* Ca₂AgBiS₄ in Fmm2, Sn_Bi center: r²SCAN with HSE06 band edges N_unpaired (q = +1) 0.00, N_unpaired (q = 0) 1, N_unpaired (q = -1) 0.00
* ZnPdF₆ in R3̄, Cl_F center: r²SCAN with HSE06 band edges N_unpaired (q = +1) 1, N_unpaired (q = 0) 0.00
* Ba2PtZrO6 in Fm-3m, Cr on Zr's site: r²SCAN with HSE06 band edges (remark: further charges may be stable) N_unpaired (q = +2) 0.00, N_unpaired (q = +1) 1, N_unpaired (q = 0) 2, N_unpaired (q = -1) 3
* LiGeBO₄ in I4̄, V_O center: r²SCAN with HSE06 band edges (remark: further charges may be stable) N_unpaired (q = +2) 0.00, N_unpaired (q = +1) 1, N_unpaired (q = 0) 0.00
* K2NiF4-type Ca₂GeO₄, Geᵢ center: r²SCAN with HSE06 band edges N_unpaired (q = +4) 0.00, N_unpaired (q = +2) 0.00, N_unpaired (q = 0) 0.00, N_unpaired (q = -1) 1, N_unpaired (q = -2) 0.00
* K4SnO4 in P-1, interstitial O: r²SCAN with HSE06 band edges N_unpaired (q = +1) 1, N_unpaired (q = 0) 0.00, N_unpaired (q = -1) 1, N_unpaired (q = -2) 0.00
* DyMoO₄Cl in C2/m, F_O center, 8j site at (0.2, 0.31, 0.15): r²SCAN with HSE06 band edges N_unpaired (q = +1) 0.00, N_unpaired (q = 0) 1
* Cd₃BeTe₄ in P4̄3m, V_Be center: r²SCAN+rVV10 with HSE06 band edges (remark: further charges may be stable) N_unpaired (q = +2) 0.00, N_unpaired (q = -1) 1, N_unpaired (q = -2) 0.00
* Ba3Al3As5 in R-3c, interstitial Ba: r²SCAN+rVV10 with HSE06 band edges (remark: further charges may be stable) N_unpaired (q = +2) 0.00, N_unpaired (q = +1) 1
* BS₂ in P2₁/c, N_S center, Wyck. 4e, frac. coords [0.24, 0.03, 0.27]: r²SCAN+rVV10 with HSE06 band edges N_unpaired (q = 0) 1, N_unpaired (q = -1) 0.00
* Ag₂Ta₄O₁₁ in R3̄c, Agᵢ center: r²SCAN with HSE06 band edges N_unpaired (q = +2) 1, N_unpaired (q = +1) 0.00, N_unpaired (q = -1) 0.00
* Bi₆WO₁₂ in R3̄, vanadium incorporated on the W sublattice: r²SCAN+rVV10 with HSE06 band edges N_unpaired (q = -1) 0.00, N_unpaired (q = -2) 1